Calculated properties

Ru(0001) clean surface, reaction OMe* → H2C=O* + H* (ligand's decomposition on a metal; following MeOH → OMe* + H), 1.01 nm² surface cell
functional: rev-vdW-DF2//r²SCAN+rVV10
barrier height: 0.72 eV
barrier for the reverse reaction: 0.71 eV

β-Si3N4(0001), surface coverage 6.0 NH2 nm⁻² and 6.0 NH nm⁻², reaction N-H* + Hf(NEt2)4 → N-Hf(NEt2)3* + HNEt2 (first ligand exchange), 1.50 nm² surface cell
functional: r²SCAN+rVV10
remark: this method missed its lab check on barriers
transition-state energy relative to the adsorbed state: 1.17 eV
ΔETS with reactants at infinite separation as reference: 0.18 eV
reverse activation energy from the adsorbed products: 0.20 eV

bare Cu(111), reaction MoF6 → MoF5* + F*, 0.88 nm² cell
functional: rev-vdW-DF2//r²SCAN+rVV10
remark: r2SCAN+rVV10 missed its lab check on barriers
ΔE‡ (from the adsorbed state): 1.20 eV
ΔE‡ relative to the separated reactants: 0.38 eV

amorphous MoO3 with 4.1 OH per nm² (a model of molybdenum's native oxide), reaction O-H* + HfI4 → O-HfI3* + HI, 1.46 nm² cell
functional: rev-vdW-DF2//r²SCAN+rVV10
remark: r2SCAN+rVV10 missed its lab check on barriers; includes a rearrangement of the surface; one patch of a glass that a learned potential made
ΔE‡ (from the adsorbed state): 0.61 eV

amorphous Al2O3 surface bearing 7.2 OH groups per nm², reaction SiMe3Cl → SiC3H9* + Cl* (SiMe3Cl = chlorotrimethylsilane), 1.11 nm² supercell
functional: optB88-vdW//r²SCAN+rVV10
remark: r2SCAN+rVV10 missed its lab check on barriers; one patch of a glass that a learned potential made; the slab has a lower form
ΔE‡ (from the adsorbed state): 0.79 eV
ΔE‡ relative to the separated reactants: -0.06 eV

Na2Si2O5 in non-crystalline form, reaction Na-O + H2O → Na-OH + H-O of one molecule with one Na-O bond, for the bond with the lowest-energy transition state found
functional: PBE0-D3(BJ) on r²SCAN+rVV10 geometries
remark: barely checked against measurements; a learned potential made the glass; probably about 0.2 eV too low, to judge by coupled cluster on molecules; the search is unsure in glasses with a metal; not counting bonds whose product is barely a minimum
reaction barrier measured from the molecule's most stable state beside the bond: 0.55 eV

InP(110) surface without adsorbates, reaction Ga(C2H5)3(g) → Ga(C2H5)2* + C2H5* (dissociative adsorption; Ga(C2H5)2 goes to the P atom and C2H5 to the In atom) at two top atoms that surface each other across a trough (bare In and bare P), 1.47 nm² surface cell
functional: r²SCAN+rVV10
remark: this method missed its lab check on barriers
transition-state energy relative to the adsorbed state: 0.16 eV
ΔETS with reactants at infinite separation as reference: -1.40 eV
barrier for the reverse reaction: 0.05 eV

(101)-oriented α-cristobalite SiO2 with single ≡Si–OH groups at a surface concentration of 4.9 nm⁻², reaction O-H* + MoOCl4 → O-MoCl4(OH)*, 1.63 nm² supercell
functional: optB88-vdW//r²SCAN+rVV10
remark: r2SCAN+rVV10 missed its lab check on barriers; a higher saddle may lie on the way
ΔE‡ (from the adsorbed state): 0.63 eV
ΔE‡ relative to the separated reactants: -0.35 eV

clean Mo(110) surface, reaction Mo(C6H6)2 → C12H11Mo* + H* (by C-H scission), 1.12 nm² supercell
functional: optB88-vdW//r²SCAN+rVV10
remark: r2SCAN+rVV10 missed its lab check on barriers; crowded by its periodic images; the adsorbed molecule has a nearly broken bond
ΔE‡ (from the adsorbed state): 1.09 eV

Si32C16O48H32 supercell representing OSG (SiCOH) with one CH2 bridge per three oxygen bridges, reaction Si-O + H2 → Si-H + H-O of one molecule with one Si-O bond, for the bond with the lowest-energy transition state found
functional: rev-vdW-DF2 on r²SCAN+rVV10 geometries
remark: barely checked against measurements; the glass is a bond-switching model; probably about 0.2 eV too low, to judge by coupled cluster on molecules
reaction barrier measured from the molecule's most stable state beside the bond: 2.24 eV

bare rutile TiO2(110), etch step *OH + *OH → *O + H2O(g) (H2O forming from OH and a neighbouring OH; once the site has reacted with 2 HBr), 1.15 nm² cell
functional: ωB97M-V//r²SCAN+rVV10
remark: not checked against measurements; sensitive to the slab's thickness; the initial surface may have a lower form
activation energy barrier: 1.67 eV
reverse activation energy from the adsorbed products: 1.07 eV

clean W(110) surface, reaction aniline → C6H6N* + H* (by C-H scission), 1.13 nm² supercell
functional: rev-vdW-DF2//r²SCAN+rVV10
remark: r2SCAN+rVV10 missed its lab check on barriers
ΔE‡ (from the adsorbed state): 0.86 eV
ΔE‡ relative to the separated reactants: -2.34 eV